- Al$_{3}$BAs$_{4}$ (P$\bar{4}$3m, cubic): r2SCAN energy relative to the composition-weighted average of BAs and AlAs in their F$\bar{4}$3m forms 144.4 meV per atom